Computed values

Within r²SCAN+rVV10, FrBO₂ (space group No. 62) is found to have a mass density of 5.86 g cm⁻³ and an energy above the lowest-energy combination of other phases of 37 meV atom⁻¹. CaHfO₃ (space group No. 148) was studied in DFT (r2SCAN), where its mass density equals 6.56 g cm⁻³, its energy above the lowest-energy combination of other phases equals 31 meV atom⁻¹ and its cohesive energy per atom equals 7.02 eV per atom. Zr₃C₂Bi₂ (space group No. 166) was studied in r²SCAN+D4, where its mass density equals 8.48 g cm⁻³, its energy above the lowest-energy combination of other phases equals -33 meV atom⁻¹ and its DOS(EF) equals 0.22 per eV per atom. Within r²SCAN+rVV10, beta-HfNBr (space group No. 166) is found to have a mass density of 8.23 g cm⁻³, an energy above the lowest-energy combination of other phases of -154 meV atom⁻¹ and a cohesive energy per atom of 6.29 eV per atom. Mo₆Ni₁₆As₇ (space group No. 225) was studied in DFT (r2SCAN), where its mass density equals 9.45 g cm⁻³, its energy above the lowest-energy combination of other phases equals 15 meV atom⁻¹, its cohesive energy per atom equals 4.61 eV per atom and its DOS(EF) equals 0.65 per eV per atom. Ba₇Ru₈O₃₂ (space group No. 81) was studied in DFT (r2SCAN), where its mass density equals 4.73 g cm⁻³, its energy above the lowest-energy combination of other phases equals 30 meV atom⁻¹ and its DOS(EF) equals 0.36 per eV per atom. La₃RhC₄ (space group No. 12) was studied in r²SCAN+rVV10, where its mass density equals 6.69 g cm⁻³, its energy above the lowest-energy combination of other phases equals 22 meV atom⁻¹, its cohesive energy per atom equals 6.59 eV per atom and its DOS(EF) equals 0.22 per eV per atom. Within r²SCAN+rVV10, Mo₃SbSe₅ (space group No. 8) is found to have a mass density of 7.12 g cm⁻³, an energy above the lowest-energy combination of other phases of 80 meV atom⁻¹ and a cohesive energy per atom of 4.37 eV per atom. Within DFT (PBEsol), Sc₂Ni₂Cu₅ (space group No. 12) is found to have a mass density of 7.42 g cm⁻³, an energy above the lowest-energy combination of other phases of -6 meV atom⁻¹ and a DOS(EF) of 0.56 per eV per atom. Th₃Sc₃Hf₄Pt₇Au₃Pb₇Sn₃ (space group No. 160) was studied in r²SCAN+rVV10, where its mass density equals 12.51 g cm⁻³, its energy above the lowest-energy combination of other phases equals 47 meV atom⁻¹ and its cohesive energy per atom equals 5.68 eV per atom. Al₂V₄O₉ (space group No. 165) was studied in DFT (r2SCAN), where its mass density equals 4.70 g cm⁻³, its energy above the lowest-energy combination of other phases equals 20 meV atom⁻¹ and its cohesive energy per atom equals 6.27 eV per atom. Within DFT (r2SCAN), Sc4MgCu3 (space group Im-3m) is found to have a mass density of 4.50 g cm⁻³, an energy above the lowest-energy combination of other phases of 76 meV atom⁻¹, a cohesive energy per atom of 3.83 eV per atom and a DOS(EF) of 0.66 per eV per atom.